MgNbPt2 (space group I4/mmm); r²SCAN; net spin moment: 0.25 Bohr magnetons per atom
LuBi2O4Cl (space group P4/mmm); r²SCAN+D4; net spin moment: 0.00 Bohr magnetons per atom
Cd5Se4S (space group P3m1); r²SCAN+rVV10; net spin moment: 0.00 Bohr magnetons per atom
half-Heusler YPdBi (space group F-43m); r²SCAN+rVV10; net spin moment: 0.00 Bohr magnetons per atom
PbLaO (space group P4/nmm); r²SCAN; net spin moment: 0.00 Bohr magnetons per atom
Ba3SrRu2O9 (space group C2/c); r²SCAN+rVV10; net spin moment: 0.00 Bohr magnetons per atom
MgZn15V16O48 (space group P1); r²SCAN+U (remark: the magnetic order is undecided); net spin moment: 0.20 Bohr magnetons per atom
Sr3CuZr4(AsO4)8 (space group P1); PBEsol (remark: the magnetic order is undecided); net spin moment: 0.02 Bohr magnetons per atom
MgZrO3 (space group R3c); HSE06; net spin moment: 0.00 Bohr magnetons per atom
Cu16HgZn7Si8S32 (space group Cm); r²SCANh; net spin moment: 0.00 Bohr magnetons per atom
Mn2In2O7 (space group Fd-3m); HSE06; net spin moment: 0.55 Bohr magnetons per atom
Re2Rh (space group Cmcm); r²SCAN+rVV10; net spin moment: 0.00 Bohr magnetons per atom
AgZnAl2 (space group R3m); r²SCAN; net spin moment: 0.00 Bohr magnetons per atom
ScGaO3 (space group C2/m); PBE0; net spin moment: 0.00 Bohr magnetons per atom
AlCr2S4 (space group Fd-3m); r²SCAN (remark: the magnetic order is undecided); net spin moment: 0.97 Bohr magnetons per atom
Hf3TiN (space group C2/m); r²SCAN; net spin moment: 0.00 Bohr magnetons per atom
Pr2Pt6Ga (space group C2/m); r²SCAN (remark: 4f moments left out); net spin moment: 0.00 Bohr magnetons per atom
Hf8Sn7O28(CO4) (space group Fmmm); r²SCANh; net spin moment: 0.00 Bohr magnetons per atom
Na7Sr8Mn8CoH48 (space group P1); r²SCAN (remark: the magnetic order is undecided); net spin moment: 0.25 Bohr magnetons per atom
Hg3CdTe4 (space group P-43m); HSEsol; net spin moment: 0.00 Bohr magnetons per atom
La2ZnO4 (space group Cmce); r²SCAN+rVV10; net spin moment: 0.00 Bohr magnetons per atom
ZrCu (space group Cm); r²SCAN+rVV10 (remark: the magnetic order is undecided); net spin moment: 0.04 Bohr magnetons per atom
Sc4Se3S (space group Cmmm); r²SCAN+rVV10; net spin moment: 0.00 Bohr magnetons per atom
Ti4As3 (space group I-43d); PBEsol; net spin moment: 0.00 Bohr magnetons per atom
BaB2Se6 (space group C2/m); r²SCAN; net spin moment: 0.00 Bohr magnetons per atom
V2O3(OH)2 (space group C2/m); r²SCAN+rVV10; net spin moment: 0.22 Bohr magnetons per atom
Ba2CoF6 (space group I4/mmm); r²SCAN+U; net spin moment: 0.00 Bohr magnetons per atom
orthorhombic La2CoO4; HSE06; net spin moment: 0.00 Bohr magnetons per atom
PbFCl-type ZrOS; HSE06+D3; net spin moment: 0.00 Bohr magnetons per atom
LiZnN (space group F-43m); r²SCAN+rVV10; net spin moment: 0.00 Bohr magnetons per atom
Y2GaSn (space group Amm2); r²SCAN+rVV10; net spin moment: 0.00 Bohr magnetons per atom
HfTi3N2 (space group Amm2); r²SCAN+rVV10; net spin moment: 0.00 Bohr magnetons per atom